Computed values

At the RPBE-D3//r2SCAN+rVV10 level, Pt(MeCp)Me3 adsorbed on hydroxylated bixbyite Y2O3(111), with 3.1 bridging OH per nm² (coverage 0.52 per nm², intact) (remark: not checked against measurements) shows an adsorption energy (negative if bound) of -0.95 eV. According to PBEsol, the Mo impurity on the (0001) surface of hexagonal Ru (P6_3/mmc) (substitutional Mo on a mid-terrace top-layer Ru site, one every 8.1 Å along the step direction, B-type step (close-packed, triangular microfacet), unreconstructed stepped (01-19) surface with alternating A/B steps and terraces averaging 10.5 Å wide) (remark: converged only to about 0.04 eV) has a change in the work function from the clean surface's of -0.01 eV.